Calculated properties

compound; functional; remark; result
NiTa/amorphous HfO₂ stack; r²SCAN; a learned potential made the glass; "vacuum work function of the separated metal slab 4.19 eV; unrelaxed work of adhesion 2.97 J/m²"
Zr/amorphous Al₂O₃ stack; r²SCAN; a learned potential made the glass; "vacuum work function of the separated metal slab 3.42 eV; unrelaxed work of adhesion 3.43 J/m²"
OsRe/amorphous HfO₂ stack; r²SCAN; a learned potential made the glass; "vacuum work function of the separated metal slab 4.73 eV; unrelaxed work of adhesion 2.34 J/m²"
Sn₃Al/amorphous HfO₂ stack; r²SCAN; a learned potential made the glass; "vacuum work function of the separated metal slab 4.22 eV; unrelaxed work of adhesion 1.31 J/m²"
ReZr/amorphous HfO₂ stack; r²SCAN; a learned potential made the glass; "vacuum work function of the separated metal slab 3.35 eV; unrelaxed work of adhesion 3.46 J/m²"
AgTi/amorphous HfO₂ stack; r²SCAN; a learned potential made the glass; "vacuum work function of the separated metal slab 3.63 eV; unrelaxed work of adhesion 2.19 J/m²"
PtSc/amorphous ZrO₂ stack; r²SCAN; a learned potential made the glass; "vacuum work function of the separated metal slab 3.21 eV; unrelaxed work of adhesion 3.24 J/m²"
Sn3Ba on amorphous HfO2; r²SCAN; a learned potential made the glass; "vacuum work function of the separated metal slab 2.35 eV; unrelaxed work of adhesion 1.42 J/m²"
BiRe/amorphous ZrO₂ stack; r²SCAN; a learned potential made the glass; "vacuum work function of the separated metal slab 3.96 eV; unrelaxed work of adhesion 0.144 J/m²"
CoPd on amorphous HfO2; r²SCAN; a learned potential made the glass; "vacuum work function of the separated metal slab 4.71 eV; unrelaxed work of adhesion 1.50 J/m²"
Tc₃Au/amorphous HfSiO₄ stack; r²SCAN; a learned potential made the glass; "vacuum work function of the separated metal slab 4.55 eV; unrelaxed work of adhesion 0.858 J/m²"
AlSb/amorphous HfO₂ stack; r²SCAN; a learned potential made the glass; "vacuum work function of the separated metal slab 4.19 eV; unrelaxed work of adhesion 1.83 J/m²"
Zr₃Nb/amorphous Al₂O₃ stack; r²SCAN; a learned potential made the glass; "vacuum work function of the separated metal slab 3.39 eV; unrelaxed work of adhesion 3.67 J/m²"
AlW/amorphous HfSiO₄ stack; r²SCAN; a learned potential made the glass; "vacuum work function of the separated metal slab 4.24 eV; unrelaxed work of adhesion 1.16 J/m²"
Nb/amorphous HfO₂ stack; r²SCAN; a learned potential made the glass; "vacuum work function of the separated metal slab 3.81 eV; unrelaxed work of adhesion 3.10 J/m²"
AgHf/amorphous ZrO₂ stack; r²SCAN; a learned potential made the glass; "vacuum work function of the separated metal slab 3.68 eV; unrelaxed work of adhesion 2.64 J/m²"
SbTi on amorphous ZrO2; r²SCAN; a learned potential made the glass; "vacuum work function of the separated metal slab 3.78 eV; unrelaxed work of adhesion 1.43 J/m²"
Al₃Ta/amorphous ZrO₂ stack; r²SCAN; a learned potential made the glass; "vacuum work function of the separated metal slab 4.19 eV; unrelaxed work of adhesion 2.06 J/m²"
Mo₃Ta/amorphous Al₂O₃ stack; r²SCAN; a learned potential made the glass; "vacuum work function of the separated metal slab 3.96 eV; unrelaxed work of adhesion 2.40 J/m²"
Mg/amorphous ZrO₂ stack; r²SCAN; a learned potential made the glass; vacuum work function of the separated metal slab 3.64 eV
NbSi on amorphous HfSiO4; r²SCAN; a learned potential made the glass; "vacuum work function of the separated metal slab 4.32 eV; unrelaxed work of adhesion 0.980 J/m²"
Hf₃Mg/amorphous ZrO₂ stack; r²SCAN; a learned potential made the glass; "vacuum work function of the separated metal slab 3.52 eV; unrelaxed work of adhesion 3.71 J/m²"
Ba3Ir on amorphous HfO2; r²SCAN; a learned potential made the glass; vacuum work function of the separated metal slab 2.31 eV
Ru₃Os/amorphous HfO₂ stack; r²SCAN; a learned potential made the glass; "vacuum work function of the separated metal slab 4.59 eV; unrelaxed work of adhesion 2.02 J/m²"